First-principles data

Task: estimate the HSE06 (relaxed in HSE06) + transition-state theory with r2SCAN prefactors result for a-Ga-Zn-O (Ga:Zn = 1:1) containing an H_i defect (162-atom cell, configuration 5) (remark: a learned potential made the glass; the activation energy is too high, to judge by measurements).
Answer: log₁₀(D / cm² s⁻¹) in charge state +1 at 100 °C -15.0 and log₁₀(D / cm² s⁻¹) in charge state +1 at 200 °C -12.2

Q: What does HSE06 + transition-state theory with r2SCAN prefactors give for H interstitial in low-density amorphous InGaZnO4 (5.24 g/cm³) (168-atom cell, configuration 5) (remark: a learned potential made the glass; the activation energy is too high, to judge by measurements)?
A: The log₁₀(D / cm² s⁻¹) in charge state +1 at 100 °C is -14.8, the log₁₀(D / cm² s⁻¹) in charge state +1 at 200 °C is -12.0, the log₁₀(D / cm² s⁻¹) in charge state +1 at 300 °C is -10.3 and the log₁₀(D / cm² s⁻¹) in charge state +1 at 400 °C is -9.1.

Task: estimate the HSE06 (relaxed in HSE06) + transition-state theory with r2SCAN prefactors result for O-site vacancy in 1:3 In:Zn amorphous oxide (cation atomic ratio) (averaged over samples) (remark: a learned potential made the glass; not checked against measurements).
Answer: log10 of the defect diffusion coefficient in cm²/s at 100 °C, with the Fermi level at the CBM and trapping at charge 0 -19.5, log10 of the defect diffusion coefficient in cm²/s at 200 °C, with the Fermi level at the CBM and trapping at charge 0 -15.6, log10 of the defect diffusion coefficient in cm²/s at 300 °C, with the Fermi level at the CBM and trapping at charge 0 -13.1 and log10 of the defect diffusion coefficient in cm²/s at 400 °C, with the Fermi level at the CBM and trapping at charge 0 -11.4